Crystal & Space group & Theory & Lowest Γ-point phonon frequency excluding acoustic modes (imaginary reported as negative) [1/cm] \\
\hline
RhCu₂I₆ & R3̄ & r²SCAN+D3(BJ) & 38.47 \\
W₃Ta & Immm & PET-OMAD-S (machine-learned potential) & 136.6 \\
Ta5Pt & C2/m & PET-OMAD-S (machine-learned potential) & 91.67 \\
Ni₂MoTaTi₂ & P4mm & DFT-HSE06 & -43.71 \\